DFT results

1. monolayer NbOI2 in the NbOI2-type structure, -1% in-plane biaxial strain, relaxed starting from a polar phase: r²SCAN+rVV10 (remark: not checked against measurements) lattice parameter along the M–O–M chain direction 3.855 angstrom, periodicity along the halogen-bridged axis 7.436 angstrom, separation of the two outermost atomic planes 4.62 angstrom, metal pairing distortion, long minus short metal–metal distance across the halide bridges 1.258 angstrom, in-plane electric polarisation (P_2D) 54 pC/m, effective charge from the dipole moment per metal atom divided by its polar displacement 10.1 e
2. monoclinic hafnium dioxide in #14, Si substituting for Hf complexed with W substituting for Hf (Si_Hf–W_Hf), energetically preferred configuration in each charge state: r2SCAN (remark: not checked against measurements) algebraically smallest eigenvalue of P_ij, the elastic dipole tensor, in the +2 charge state with E_F at the valence-band edge (positive if the crystal expands) -21.0 eV, middle eigenvalue of the elastic dipole tensor, charge state +2, E_F at the valence band maximum (positive for lattice expansion) -7.6 eV, P_1 in the +2 charge state for E_F = E_v (elastic dipole principal values ordered P_1 ≥ P_2 ≥ P_3, positive for dilatation of the crystal) -0.6 eV
3. Cu substituting for Ni at the Σ5 (210)[001] symmetric tilt grain boundary in CsCl-type NiAl, 2.73 solute atoms per nm²: PBEsol + Landauer transport (remark: the same calculation in r2SCAN missed its lab check on pure metals' clean boundaries; may not be converged) solute-induced increase in specific grain boundary resistance 0.042 fΩ m², RA 0.825 fΩ m², mean electron reflectivity 45.8 %, area-normalized Landauer conductance 0.5548 ×10¹⁵ S/m²
4. Hf(NMe2)4 adsorbed on 4H-SiC(000-1), with one H on each top C atom, associative (non-dissociative) adsorption at 1.02 nm⁻²: rev-vdW-DF2//r²SCAN+rVV10 (remark: not checked against measurements) binding energy to the surface (negative if bound) -0.66 eV
5. reaction Mo(CH2CHCH2)Cp(CO)2* → Mo(CH2CHCH2)Cp(CO)* + CO* on Mo(321) precovered with 1.8 CH2CHCH2 per nm², slab cell with a surface area of 1.67 nm²: harmonic transition-state theory on RPBE//rev-vdW-DF2 (remark: the layer rearranges into a higher form than its reference, and a lower one may exist; an adsorbate's ring lies on the surface, and has nearly left its metal; the search may have missed a lower arrangement of the layer; may be too fast, as any rise to the separated fragments isn't counted) log10 k_fwd (s⁻¹) at 200 °C 9.7, log10 k_fwd (s⁻¹) at 300 °C 10.3, log10 k_fwd (s⁻¹) at 400 °C 10.7
6. a-GaZnO (Ga:Zn = 1:2), O atom (bonded to 1 Ga and 2 Zn; to 2 Ga and 1 Zn without the defect; 3.77 Å from the defect) at interstitial H (charge -1; as a hydroxyl; nearest metals Zn at 2.2 Å, Zn at 2.4 Å, Zn at 2.4 Å, Zn at 2.5 Å and Zn at 2.6 Å): r2SCAN (remark: such values missed their lab check; a learned potential made the glass; metals trap two of the electrons, and in HSE06 such forms are almost never as stable as charge +1; includes a lasting rearrangement of the glass; the sign means little, as η is near 1) electric quadrupole coupling constant C_Q of the O-17 nucleus -4.14 MHz, η_Q 0.90
7. InGaZnO4 (IGZO), recoiling O atom, layered, Ga/Zn-ordered structure, axes b < a < c, bonded to 3 In and 1 Zn, 182-atom cell at 0 K, kicked along [-0.12 -1 0.98], 48° from pointing at a bonded neighbour, on a line that passes 0.6 Å from the Ga atom 4.5 Å ahead: r²SCAN molecular dynamics (remark: this method missed its lab check in oxides; may be off, as a trajectory didn't conserve energy well; from the kinematics of one head-on collision with a free atom) minimum xenon ion kinetic energy to reach the recoil threshold for any stable defect 38.7 eV, threshold electron energy for any lasting knock-on damage 99.7 keV
8. beta-gallia, Al substituting for Ga complexed with Ca substituting for Ga (Al_Ga–Ca_Ga), charge 0, spin 1/2, on the Ga site with 6 O at a mean 2.00 Å and the Ga site with 6 O at a mean 2.00 Å, about C1 symmetry, nucleus: Ga with 4 O at 1.79 to 1.88 Å, 3.37 Å from the atom with the most spin: r²SCAN on HSE06 geometries C_Q(⁶⁹Ga) 23.0 MHz, Voronoi atomic spin population ρ -0.002 electrons
9. adsorbed Zn monomer on ML 1T-PtSe2, before reaction with the surface: PBEsol (remark: the same calculation in r2SCAN+rVV10 missed its lab check) adatom binding energy E_b, free-atom reference (positive = bound) 0.37 eV
10. free-standing brookite TiO2(010) slab with 6 cation layers, Miller indices referred to a 9.2 × 5.4 × 5.1 Å cell, 5 H2O adsorbed per 47 Å² surface cell on each side: r²SCAN+rVV10 (remark: not checked against measurements) mean bond length of surface oxygen with 2 cation neighbours 1.85 angstrom, ⟨q_Bader⟩ of surface O_2c -1.13 e, mean bond length of surface oxygen with 3 cation neighbours 1.97 angstrom, ⟨q_Bader⟩ of surface O_3c -1.18 e, average M–OH bond length for surface OH coordinated to 1 cation 1.96 angstrom, average Bader charge per surface OH with 1 cation neighbor -0.62 e
11. pristine (-111) facet of m-ZrO2, I atom (in I3Ti; bonded to Ti, and to Zr of the surface) of reacted TiI4 (split into I3Ti (on O and Zr) and I (on Zr)), adsorbed at an areal density of 0.75/nm²: r²SCAN ΔSCF on r²SCAN+rVV10 geometries (remark: not checked against measurements; other products may be lower) core-level I 3d5/2 binding-energy shift (relative to I bonded to Ti in gaseous titanium tetraiodide) -1.60 eV, initial-state part of the I 3d5/2 shift (relative to I bonded to Ti in gaseous titanium tetraiodide) -0.60 eV, final-state (screening) part of the I 3d5/2 shift (relative to I bonded to Ti in gaseous titanium tetraiodide) -1.00 eV
12. the gas-phase dissociative ionization e⁻ + W(CO)5(thf) → W(CO)5 + THF⁺ + 2 e⁻, thf: tetrahydrofuran: ωB97M-V//ωB97X-D3(BJ) (remark: not checked against measurements) 0 K thermochemical threshold energy 10.49 eV
13. free-standing defect-free H-phase WSe2 monolayer with one In adatom, at 2% biaxial tensile strain: HSE06+rVV10 on r²SCAN+rVV10 geometries (remark: the same calculation in r2SCAN+rVV10 missed its lab check) depth of the deepest binding site below the free-atom energy (positive if bound) 1.16 eV, energy at the top of the pass-through barrier, relative to the atom far from the sheet 3.10 eV
14. N(CH3)2-precovered (3.9 nm⁻²), Si-terminated TaSi2(10-12) with adsorbed SiH3, slab cell with a surface area of 1.53 nm²: RPBE//rev-vdW-DF2 (remark: the same calculation in rev-vdW-DF2 missed its lab check on clean surfaces; the surface itself rearranges; the layer rearranges into a higher form than its reference, and a lower one may exist) E_f (vs. SiH4(g), H2(g)) 0.29 eV, change in adsorption energy relative to the clean surface (positive = weaker binding) 0.66 eV
15. HfO2 with the monoclinic P21/c structure, La acceptors on 12.5% of the cation sublattice, O-site vacancies (3.12%) providing charge compensation, film constrained in plane to the (001) net of the polar phase, biaxially strained by +2%, own lowest-energy orientation, alloy modeled by one Hf28La4O62 SQS: r2SCAN (remark: not checked against measurements) ⟨ε^S⟩, static relative permittivity 19.2, strain-clamped static permittivity along the film normal, with both the long axis and the twofold axis in the plane of the film 21.3, tr(ε_∞)/3 4.48, minimum principal value of the static relative permittivity tensor at fixed strain 16.7, intermediate principal low-frequency dielectric constant at constant strain, ionic plus electronic 19.4, largest principal static dielectric constant at fixed strain 21.4
16. a-InGaZnO (In:Ga:Zn = 1:1:4), O atom (bonded to 2 In and 2 Zn; 3.01 Å from the defect) at an O vacancy (charge 0; the missing O was bonded to 1 In, 1 Ga and 2 Zn; nearest metals Ga at 1.6 Å, Zn at 1.7 Å, In at 2.1 Å, Zn at 2.6 Å and Ga at 3.3 Å): LAK on r²SCAN geometries (remark: such values missed their lab check; a learned potential made the glass) electric quadrupole coupling constant C_Q of the O-17 nucleus -2.10 MHz